Task: estimate the r²SCAN result for V3PtB4 (Pmmm, #47) (biaxially strained by +3% in the (001) plane).
Answer: longest Pt bond length in the first coordination shell 2.222 Å and strain perpendicular to the (001) plane -2.243 %